Computed values

At the r2SCAN level, the Mg$_{3}$TiRh$_{4}$ (10$\bar{1}$0) surface [No. 166] (slab thickness = 5.0 Å) shows a vacuum work function of 3.86 eV. At the HSE06 level, the Nb$_{5}$WMo$_{4}$ (101) surface [No. 123] (slab thickness = 12.5 Å) shows a vacuum work function of 3.56 eV. According to r2SCAN+rVV10, the KAgF$_{3}$ (100) surface [No. 62] (slab thickness = 12.3 Å) has a vacuum work function of 6.31 eV. At the HSE12s level, the (110) surface of Ta4Rh5In [P4/mmm] (4.1 Å film) shows a vacuum work function of 4.25 eV. At the LDA level, the Zr$_{3}$VIn$_{2}$C$_{2}$ (11$\bar{2}$0) surface [No. 156] (slab thickness = 6.5 Å) shows a vacuum work function of 3.58 eV. According to r2SCAN+SOC, the Zr$_{8}$Au (001) surface [No. 139] (slab thickness = 8.4 Å) has a vacuum work function of 3.58 eV. At the r2SCAN level, the TiW$_{2}$Mn (110) surface [No. 216] (slab thickness = 4.3 Å) shows a vacuum work function of 4.45 eV. According to r2SCAN, the WCr$_{2}$ (001) surface [No. 139] (slab thickness = 13.2 Å) (remark: doubtful) has a vacuum work function of 3.88 eV.